Computed values

We ran DFT (r2SCAN) on a W atom (bonded to 2 O at 2.18 to 2.26 Å and 10 W at 2.65 to 3.21 Å; 3.6 Å from the defect's centre; in the electrode's outer plane) at F on O's site (1.8 Å into the amorphous Al2O3 from the electrode's outer plane) in a stack of W(110)/a-Al2O3/W(110) MIM structure with 6.2 added oxygen atoms per nm² (remark: one small model of the interface; the stack has a lower, rebuilt form; includes a wider rearrangement of the stack; atoms move off their sites) and found that its Bader partial charge q of tungsten (ground state) is 0.46 e.

When Pca2₁ ZrO2 with 12.5% Ga on cation sites, compensated by vacancies on 3.12% of O sites (epitaxial constraint: polar phase (001), biaxial strain 0%, orientation of lowest energy for this phase, 1 SQS, Zr28Ga4O62) is calculated with HSE06 on r²SCAN+rVV10 geometries (remark: not checked against measurements; the polar phase is strongly distorted; the best-oriented polar phase is strongly distorted), the ΔE vs. polar Pca21 film is 0.0 meV per formula unit.